Crystal & Symmetry & Theory & Remark & Total magnetic moment per atom [μB per atom] \\
\hline
AlCe3 & P63/mmc, no. 194 & DFT-r2SCAN & the magnetic order is undecided & 0.0 \\
MgOHF & Pnma, no. 62 & DFT-r2SCAN & - & 0.0 \\